{"formula": "product complex of the gas-phase protolysis Nb((CH3)3CN)(N(CH3)2)3 + N2H4 → Nb((CH3)3CN)(N(CH3)2)2(NH2NH) + HN(CH3)2", "case": "2S+1 = 1", "xc": "ωB97X-D3(BJ)", "relative entropy at 298 K and 1 bar (vs. separated reactants) [J/(mol K)]": -185.9, "q_Hirshfeld (first reactant fragment) [e]": 0.01}
{"formula": "reactant complex (RC) of the protolysis Hf(OH)2F2(g) + H2O(g) → Hf(OH)3F(g) + HF(g)", "case": "2S+1 = 1", "xc": "ωB97X-D3(BJ)", "relative entropy at 298 K and 1 bar (vs. separated reactants) [J/(mol K)]": -140.6, "q_Hirshfeld (first reactant fragment) [e]": -0.20}
{"formula": "reactant-side complex (gas-phase ligand exchange, RuHCl(CO)3 + AlH3 → RuH2(CO)3 + AlH2Cl)", "case": "2S+1 = 1", "xc": "ωB97X-D3(BJ)", "relative entropy at 298 K and 1 bar (vs. separated reactants) [J/(mol K)]": -159.3, "length of the extra ruthenium-aluminum bond connecting the two reaction partners [Å]": 2.47, "order of the additional ruthenium-aluminum bond between the two reacting species from Mayer analysis": 0.60, "length of the extra hydrogen-aluminum bond connecting the two reaction partners [Å]": 1.86, "order of the additional hydrogen-aluminum bond between the two reacting species from Mayer analysis": 0.36, "q_Hirshfeld (first reactant fragment) [e]": 0.04}
{"formula": "product complex of the gas-phase ligand exchange SnCl4 + Al(N(CH3)2)3 → Sn(N(CH3)2)Cl3 + Al(N(CH3)2)2Cl", "case": "2S+1 = 1", "xc": "ωB97X-D3(BJ)", "relative entropy at 298 K and 1 bar (vs. separated reactants) [J/(mol K)]": -202.1, "length of the extra tin-nitrogen bond connecting the two reaction partners [Å]": 2.19, "order of the additional tin-nitrogen bond between the two reacting species from Mayer analysis": 0.58, "q_Hirshfeld (first reactant fragment) [e]": -0.25}
{"formula": "the reactant complex of the gas-phase protolysis WO2Cl2 + PH3 → WO2(PH2)Cl + HCl", "case": "singlet", "xc": "ωB97X-D3(BJ)", "relative entropy at 298 K and 1 bar (vs. separated reactants) [J/(mol K)]": -147.9, "q_Hirshfeld (first reactant fragment) [e]": -0.34}
{"formula": "the reactant complex of the gas-phase protolysis Hf(OH)F3 + H2O → Hf(OH)2F2 + HF", "case": "singlet", "xc": "ωB97X-D3(BJ)", "relative entropy at 298 K and 1 bar (vs. separated reactants) [J/(mol K)]": -131.7, "q_Hirshfeld (first reactant fragment) [e]": -0.22}
{"formula": "reactant complex (RC) of the protolysis RuClF4(g) + HCl(g) → RuCl2F3(g) + HF(g)", "case": "spin multiplicity 4", "xc": "ωB97X-D3(BJ)", "relative entropy at 298 K and 1 bar (vs. separated reactants) [J/(mol K)]": -121.8, "q_Hirshfeld (first reactant fragment) [e]": -0.23, "spin density summed over the first reactant's atoms": 3.00}
{"formula": "product complex of the gas-phase protolysis Rh(Me-amd)(CO)2 + HBr → RhBr(CO)2 + HMe-amd", "case": "singlet; HMe-amd: N,N'-dimethylacetamidine, Me-amd: N,N'-dimethylacetamidinate", "xc": "ωB97X-D3(BJ)", "relative entropy at 298 K and 1 bar (vs. separated reactants) [J/(mol K)]": -136.6, "q_Hirshfeld (first reactant fragment) [e]": 0.26}
{"formula": "initial complex formed between IrH(CO)4 and SiF2 in the gas phase en route to the insertion product Ir(SiHF2)(CO)4", "case": "2S+1 = 1", "xc": "ωB97X-D3(BJ)", "relative entropy at 298 K and 1 bar (vs. separated reactants) [J/(mol K)]": -154.0, "q_Hirshfeld (first reactant fragment) [e]": 0.23}
{"formula": "product complex for the gas-phase protonolysis reaction Pt(NH2)F5 + NH3 → Pt(NH2)2F4 + HF", "case": "multiplicity = 3", "xc": "ωB97X-D3(BJ)", "relative entropy at 298 K and 1 bar (vs. separated reactants) [J/(mol K)]": -133.8, "length of the extra fluorine-hydrogen bond connecting the two reaction partners [Å]": 1.46, "order of the additional fluorine-hydrogen bond between the two reacting species from Mayer analysis": 0.18, "q_Hirshfeld (first reactant fragment) [e]": -0.39, "spin density summed over the first reactant's atoms": 1.17}
{"formula": "reactant complex of the gas-phase oxidative addition Rh(C2H4)(acac) + H2S → RhH(C2H4)(acac)(SH)", "case": "singlet; acac: acetylacetonate", "xc": "ωB97X-D3(BJ)", "relative entropy at 298 K and 1 bar (vs. separated reactants) [J/(mol K)]": -150.7, "q_Hirshfeld (first reactant fragment) [e]": -0.19}
{"formula": "reactant complex of the gas-phase ligand exchange MoO2(acac)2 + Al(CH3)2Cl → MoO2(acac)Cl + Al(acac)(CH3)2", "case": "singlet; acac: acetylacetonate", "xc": "ωB97X-D3(BJ) (ωB97X-V for some structures)", "relative entropy at 298 K and 1 bar (vs. separated reactants) [J/(mol K)]": -199.0}